Simulation summary

Formula & Space group & Case & Theory & Remark & Result \\
\hline
pristine (001) surface of β-Mo2N & - & ordered monolayer of the carboxylic acid C13H26O2 (R-COOH → RCOO* + ½ H2, R = dodecyl) & r2SCAN+rVV10 on rev-vdW-DF2 geometries & not checked against measurements; r2SCAN+rVV10's magnetism here may be an artefact; the uncoated surface has a lower, rebuilt form; a small difference, which magnifies errors & reaction energy per added molecule (on going from 3.69 to 5.54 per nm², negative if favourable) -3.8 eV \\
amorphous InGaZnO_x (In/Ga/Zn molar ratio 5/1/6) & - & O atom (neighbours Zn at 2.02 Å (which has 4 O), Ga at 2.07 Å (5 O), Zn at 2.10 Å (4 O), In at 2.21 Å (5 O); 3.83 Å from the defect) at an O vacancy (charge +2; the missing O was bonded to 4 Zn; nearest metals Zn at 2.0 Å, Zn at 2.1 Å, Zn at 2.1 Å, Zn at 2.3 Å and Ga at 3.3 Å), 1 eV broadening applied, energy calibrant: measured ZnO peak & LAK with a full core hole on r2SCAN geometries & such values missed their lab check; a learned potential made the glass & onset of the O K-edge absorption (where the cross-section reaches 0.25 Mb) 531.02 eV; centroid of the O K-edge absorption (over 528 to 548 eV) 538.40 eV; peak energy of the O K-edge absorption (1st of 6 peaks) 531.9 eV; peak energy of the O K-edge absorption (2nd of 6 peaks) 534.3 eV; peak energy of the O K-edge absorption (3rd of 6 peaks) 535.9 eV; peak energy of the O K-edge absorption (4th of 6 peaks) 537.7 eV \\
wurtzite Zn0.67Mg0.33O doped with La (4.17% of cation sites), charge-compensated by cation vacancies (2.08% of cation sites) & - & fully relaxed Zn29Mg16La2O48 supercell, one special quasi-random structure & GGA-PBEsol & not checked against measurements & electromechanical coupling kt² 13.9 % \\
HCOOH(a) → HCO(a) + OH(a) on oxygen-precovered ruthenium (0001) at 9.8 O nm⁻² & - & surface cell area 1.02 nm² & r2SCAN+rVV10//rev-vdW-DF2 & not checked against measurements & reaction energy (each species adsorbed separately) 0.44 eV \\
Pt & - & V_Pt-mediated Zn_Pt diffusion, path: the lowest for long-range travel & GGA-PBEsol & a rival form or path lies close; this method missed its lab check & migration barrier at a hydrostatic volume change of -1.5% 1.488 eV; migration barrier at a hydrostatic volume change of +1.5% 1.327 eV; migration barrier at -2% biaxial strain in the (111) plane in the most favourable orientation 1.388 eV; migration barrier at +2% biaxial strain in the (111) plane in the most favourable orientation 1.268 eV; migration barrier at -1% strain under uniaxial stress along [100] in the most favourable orientation 1.358 eV; migration barrier at +1% strain under uniaxial stress along [100] in the most favourable orientation 1.300 eV \\
amorphous InGaZnO_x (In/Ga/Zn molar ratio 3/1/2) & - & Zn atom (bonded to 4 O; 3.74 Å from the defect) at interstitial H (charge -1; as a hydroxyl; nearest metals Ga at 2.3 Å, Zn at 2.5 Å, In at 2.6 Å, In at 2.8 Å and Zn at 2.8 Å) & r²SCAN & such values missed their lab check; a learned potential made the glass; it may ionize in a larger cell; metals trap two of the electrons, and in HSE06 such forms are almost never as stable as charge +1; the sign means little, as η is near 1 & quadrupole coupling C_Q of ⁶⁷Zn 22.3 MHz; field-gradient asymmetry η 0.99 \\
hydroxylated hexagonal La2O3(0001) at a coverage of 10.0 OH per nm² & - & reaction O-H* + O-Ta(NMe2)4* → (O)2Ta(NMe2)3* + HNMe2 (later ligand exchange; following O-H* + Ta(NMe2)5 → O-Ta(NMe2)4* + HNMe2; the grafted Ta is bonded to one O of the surface), 1.20 nm² surface cell & r2SCAN+rVV10 & this method missed its lab check on barriers; the path ends above the lowest product, and the step's own rise may be far lower & overall barrier (largest rise from any state to a later one, desorption included) 1.12 eV \\
aqueous cleavage of the Si-O bond of SiF-O at a corner of the cube Si8O12, whose other corners bear H (a cluster model of SiO2) by HF2⁻ & - & plus 3 explicit H2O, etchant conc. 1 M, proceeding associatively on a path other than the lowest found & ωB97M-V/C-PCM//B3LYP-D4 & this method missed its lab check & Gibbs energy barrier at 25 °C (largest rise from the reactants or any minimum reached first) 58.8 kJ/mol \\
cubic S3SeZn4 & P-43m & S-site P, ordered alloy & DD-RSH-CAM & not converged with the cell's size; this method missed its lab check & transition level above valence band (+1/0) 0.75 eV; transition level below conduction band (+1/0) 2.96 eV \\
amorphous InGaZnO_x (In/Ga/Zn molar ratio 2/3/1) & - & O atom (bonded to 1 In, 1 Ga and 1 Zn; 3.64 Å from the defect) at interstitial H (charge -1; as a hydroxyl; nearest metals Ga at 2.4 Å, Ga at 2.5 Å, In at 2.6 Å, Ga at 2.8 Å and In at 3.2 Å) & r²SCAN & not checked against measurements; a learned potential made the glass; the structure isn't a minimum in HSE06; metals trap two of the electrons, and in HSE06 such forms are almost never as stable as charge +1; without the cell's charged background, about 0.2 eV higher per unit of positive charge; with the core hole its sign may differ & initial-state O 1s binding-energy shift (relative to its element's mean in the defect-free film) 0.34 eV; initial-state O 1s binding-energy shift (relative to the same atom without the defect) 0.20 eV \\
HfO2/SiO2/(001) Si heterostructure & - & O atom (bonded to 3 Hf at 2.01 to 2.21 Å; 0.3 Å from the defect's centre; 3.2 Å into the amorphous HfO2 from the SiO2/HfO2 interface nearest the channel's upper face) at an O vacancy (charge +2; 3.5 Å into the amorphous HfO2 from the SiO2/HfO2 interface nearest the channel's upper face) in a stack & r2SCAN ΔSCF on HSE06 geometries & atoms' shifts narrowly missed their lab check; one small model of the interface; atoms move off their sites; the defect has rebonded away from its first site; a final state kept from drawing electrons into an empty level; includes this model's interface dipole & core-level O 1s binding-energy shift (relative to the mean line inside the amorphous SiO2 on the channel's upper face without the defect) -1.00 eV \\
gaseous RuO3F & - & name: fluorotrioxoruthenium & G0W0@ωB97X-D3(BJ)//ωB97X-D3(BJ) & not checked against measurements & binding energy of occupied level 1 (counted from the highest, with levels of like energy grouped) 10.7 eV; binding energy of occupied level 2 (counted from the highest, with levels of like energy grouped) 12.6 eV; binding energy of occupied level 3 (counted from the highest, with levels of like energy grouped) 13.1 eV; binding energy of occupied level 4 (counted from the highest, with levels of like energy grouped) 13.4 eV; binding energy of occupied level 5 (counted from the highest, with levels of like energy grouped) 14.1 eV; binding energy of occupied level 6 (counted from the highest, with levels of like energy grouped) 14.7 eV \\